Computed values

1. rhombohedral GaIn$_6$Sb$_7$ (R3m, rhombohedral): PET-MAD-S 1.6 (machine-learned potential) (remark: metallic, and in good metals electrons carry most of the heat; the lattice part leaves out scattering by electrons, so may be too high) lowest zone-center optical phonon frequency (negative if imaginary) 21.54 cm-1, orientation-averaged phonon thermal conductivity at 300 K 11.08 W/(m K), phonon thermal conductivity κ$_{ph}$ in the plane normal to c at 300 K 11.35 W/(m K), phonon thermal conductivity along the c-axis at 300 K 10.54 W/(m K), average lattice thermal conductivity of the isotopically pure crystal at 300 K 11.14 W/(m K)